Task: estimate the r2SCAN meta-GGA result for Zr2Cu3 (space group P4/nmm).
Answer: compression modulus 130 GPa